orthorhombic BaNi2Ge2(010) slab (space group Pnma, no. 62), terminated by a half layer of Ba over Ge; r2SCAN; half the trace of the surface stress tensor (tensile positive): 0.6 N/m
orthorhombic RhGa3(001) slab (space group Cmcm, no. 63), terminated by Ga over RhGa; r2SCAN; half the trace of the surface stress tensor (tensile positive): -0.2 N/m
orthorhombic Sr2Ta2O7(010) slab (space group Cmc21, no. 36), terminated by Sr over O; r2SCAN; half the trace of the surface stress tensor (tensile positive): 0.1 N/m
triclinic RbY(SeO3)Cl2(001) slab (space group P-1, no. 2), terminated by Rb over Cl, Cl, Se, O and O; r2SCAN; half the trace of the surface stress tensor (tensile positive): 0.0 N/m
monoclinic ordered TiGe0.75Si0.25(100) slab (space group P21/m, no. 11), terminated by Ti2GeSi over 2 Ge; r2SCAN; half the trace of the surface stress tensor (tensile positive): 1.7 N/m
monoclinic Ba8RhPtAu2(010) slab (space group P2/m, no. 10), terminated by a half layer of Ba2Rh over Ba2Au; r2SCAN; half the trace of the surface stress tensor (tensile positive): 0.1 N/m
monoclinic MnIr5(100) slab (space group P2/m, no. 10), terminated by a half layer of Mn over Ir; r2SCAN; half the trace of the surface stress tensor (tensile positive): 2.8 N/m
cubic Zr3TiO(111) slab (space group Pm-3m, no. 221), terminated by a half layer of O over Zr3Ti; r2SCAN; half the trace of the surface stress tensor (tensile positive): 1.1 N/m
HfV2 (space group I4122), (001) surface, ending in half a plane of V over Hf; r2SCAN; half the trace of the surface stress tensor (tensile positive): 2.1 N/m
γ-Cu3Sn(111) slab (space group Fm-3m, no. 225), terminated by a half layer of Sn over Cu; r2SCAN; half the trace of the surface stress tensor (tensile positive): 3.4 N/m
tetragonal TaSiAs(100) slab (space group P4/nmm, no. 129), terminated by a half layer of TaSiAs over TaSiAs; r2SCAN; half the trace of the surface stress tensor (tensile positive): 1.6 N/m
orthorhombic NbMoO4(111) slab (space group Cmmm, no. 65), terminated by 2 O over NbMo; r2SCAN+U; half the trace of the surface stress tensor (tensile positive): 1.0 N/m
orthorhombic Ti3AuAl2(010) slab (space group Cmmm, no. 65), terminated by Ti over Al; r2SCAN; half the trace of the surface stress tensor (tensile positive): 1.7 N/m
NiAs-type ScTe(0001) slab (space group P63/mmc, no. 194), terminated by a half layer of Te over Sc; r2SCAN+rVV10; half the trace of the surface stress tensor (tensile positive): 1.3 N/m
monoclinic Rb2WO4(100) slab (space group C2/m, no. 12), terminated by Rb over O; r2SCAN; half the trace of the surface stress tensor (tensile positive): 0.1 N/m
K3CeP2S8 (space group P21/c), (010) surface, ending in K over K and S; r2SCAN+rVV10; half the trace of the surface stress tensor (tensile positive): 0.2 N/m
orthorhombic La3Mg4Zn4(100) slab (space group Immm, no. 71), terminated by La3Mg4Zn4 over La3Mg4Zn4; r2SCAN; half the trace of the surface stress tensor (tensile positive): 0.3 N/m
Bi3AlO6 (space group Cmc21), (130) surface, ending in O over Bi; r2SCAN; half the trace of the surface stress tensor (tensile positive): 0.6 N/m
orthorhombic Ca2Pt2Cd(001) slab (space group Immm, no. 71), terminated by Ca over Pt2Cd; r2SCAN; half the trace of the surface stress tensor (tensile positive): 1.6 N/m
triclinic Ca(H2SO4)2(HSO4)2(001) slab (space group P-1, no. 2), terminated by HO over O; r2SCAN+rVV10; half the trace of the surface stress tensor (tensile positive): 0.1 N/m
ilmenite-type CaSnO3(0001) slab, terminated by Ca over 3 O; r2SCAN; half the trace of the surface stress tensor (tensile positive): -0.1 N/m
fcc Fe(111) slab, terminated by Fe over Fe; r2SCAN; half the trace of the surface stress tensor (tensile positive): 1.6 N/m
orthorhombic Hf2ZrN4(001) slab (space group Cmcm, no. 63), terminated by a half layer of ZrN over N; r2SCAN; half the trace of the surface stress tensor (tensile positive): -3.8 N/m
orthorhombic ScTi4N5(001) slab (space group Immm, no. 71), terminated by a half layer of ScN over TiN; r2SCAN; half the trace of the surface stress tensor (tensile positive): 2.4 N/m